Simulation summary

* gas-phase reaction SiH2Br2 + H2O → SiH2Br(OH) + HBr: transition-state theory on PBE0-D3(BJ) (remark: not checked against measurements; the barrier from the reactants' complex may be much higher) log10 of the rate per molecule in s⁻¹ under 100 Pa of the co-reactant (200 °C) -2.2, log10 of the rate per molecule in s⁻¹ under 100 Pa of the co-reactant (300 °C) -1.4, log10 of the rate per molecule in s⁻¹ under 100 Pa of the co-reactant (400 °C) -0.8
* supported Ni_6 cluster on bare TiN(111), Ti-terminated, most stable structure located, not reacted with the substrate: GGA-PBEsol (remark: the same calculation in r2SCAN+rVV10 missed its lab check; includes a change of the slab's own moment; the program warned about an electronic state; the slab's magnetism may be an artefact) energy to detach one atom as an isolated adatom 0.68 eV
* amorphous SiO2 with 4.1 OH per nm², reaction O-H* + O-GaEt2* → (O)2GaEt* + C2H6 (later ligand exchange; following O-H* + GaEt3 → O-GaEt2* + C2H6; the grafted Ga is bonded to one O and one OH of the surface), 1.45 nm² cell: rev-vdW-DF2//r2SCAN+rVV10 (remark: r2SCAN+rVV10 missed its lab check on barriers; one patch of a glass that a learned potential made) activation barrier 1.02 eV, reverse barrier (from the adsorbed products) 1.56 eV
* gas-phase reaction TeMe(vinyl) → TeMe + vinyl: ωB97M(2)//PBE0-D3(BJ) (remark: not checked against measurements; spin-orbit coupling is treated only roughly) bond dissociation enthalpy at 298 K 265.4 kJ/mol
* gaseous 4-ClC6H4NH2, name: 4-chloroaniline: binary-encounter-Bethe (BEB) theory on Hartree-Fock orbitals with an ωB97M-V threshold (remark: not checked against measurements) total electron-impact ionization cross section at 8 eV 0.0174 Å², total electron-impact ionization cross section at 10 eV 0.535 Å², total electron-impact ionization cross section at 12 eV 1.30 Å², total electron-impact ionization cross section at 15 eV 2.96 Å², total electron-impact ionization cross section at 20 eV 6.41 Å², total electron-impact ionization cross section at 30 eV 11.8 Å²
* dissociative ionization of gaseous WF2(OH) to WF2⁺ + OH + 2e⁻ by electron impact: B2GP-PLYP-D3(BJ)//ωB97X-D3(BJ) (remark: not checked against measurements; a ground state's spin is unsure) thermochemical threshold energy at 0 K 12.89 eV
* transition state of the gas-phase reaction Ru(EtCp)2 + SiH(NH2)3 → RuH(EtCp) + Si(NH2)3(cyclo[C(CH2CH3)CHCHCHCH]), singlet path; second reactant: a molecular model of a hydride on nitride; surface modeled: silicon nitride: ωB97X-D3(BJ) (remark: another of the model's groups binds in the highest saddle, which may lie too low) Ru-C distance (breaking bond) 2.31 Å, Ru-C Mayer bond order (breaking bond) 0.73, Si-H distance (breaking bond) 1.66 Å, Si-H Mayer bond order (breaking bond) 0.51, Ru-H distance (forming bond) 1.71 Å, Ru-H Mayer bond order (forming bond) 0.42
* gas-phase dissociative ionization e⁻ + WOCl4(SMe2) → WCl4(SMe2) + O⁺ + 2 e⁻: ωB97M-V//ωB97X-D3(BJ) (remark: not checked against measurements) thermochemical threshold energy at 0 K 19.22 eV